Formula	Space group	Case	Theory	Remark	Result
α-Mg₂C₃	-	interstitial nitrogen atom	the study of a defect in HSE06 (with r²SCAN's lattice and size correction)	-	defect's donor level by HSE06, below the conduction-band bottom 1.62 eV; defect's acceptor level by HSE06, above the valence-band top 1.54 eV; defect's deepest level by HSE06, from the nearer band edge 0.89 eV
Sn₂O₃	R-3, no. 148	tellurium on the tin site	the study of a defect in HSE06 (with r²SCAN+rVV10's lattice and size correction)	-	defect's donor level by HSE06, below the conduction-band bottom 2.36 eV; defect's acceptor level by HSE06, above the valence-band top 1.64 eV; defect's deepest level by HSE06, from the nearer band edge 1.60 eV
Be₂Ge₂As₃P	C2, no. 5	arsenic antisite on the beryllium site	a hydrogen-like model (on r²SCAN's band mass)	a hydrogen-like estimate	defect's donor level by HSE06, below the conduction-band bottom 0.04 eV
Ho₂Ba₃O₆	I4/mmm, no. 139	zirconium on the holmium site	the study of a defect in HSE06 (with r²SCAN's lattice and size correction)	4f levels left out	defect's donor level by HSE06, below the conduction-band bottom 0.50 eV; defect's acceptor level by HSE06, above the valence-band top 3.99 eV; defect's deepest level by HSE06, from the nearer band edge 0.50 eV
InBiTe₃	P2₁/m, no. 11	interstitial copper atom	a hydrogen-like model (on r²SCAN+rVV10's band mass)	a hydrogen-like estimate	defect's donor level by HSE06, below the conduction-band bottom 0.01 eV
AlGa₇P₈	F-43m, no. 216	niobium on the aluminum site	the study of a defect in HSE06 (with r²SCAN's lattice and size correction)	-	defect's donor level by HSE06, below the conduction-band bottom 1.70 eV; defect's acceptor level by HSE06, above the valence-band top 2.21 eV; defect's deepest level by HSE06, from the nearer band edge 0.57 eV
AlSrSiN₃	P2₁, no. 4	nitrogen monovacancy	the study of a defect in HSE06 (on r²SCAN's structures)	-	defect's donor level by HSE06, below the conduction-band bottom 1.39 eV; defect's acceptor level by HSE06, above the valence-band top 3.57 eV; defect's deepest level by HSE06, from the nearer band edge 1.39 eV
Ti3Sn2O10	Cmm2	Te on Sn's site	the study of a defect in HSE06 (with r²SCAN's lattice and size correction)	-	defect's donor level by HSE06, below the conduction-band bottom 0.93 eV; defect's deepest level by HSE06, from the nearer band edge 0.93 eV